At the HSE level, the (100) surface of PbSnSe2 (P4/nmm) (4.4 Å film) (remark: doubtful: it includes the strain energy of another functional's geometry) shows a surface formation energy of 0.1 J m-2.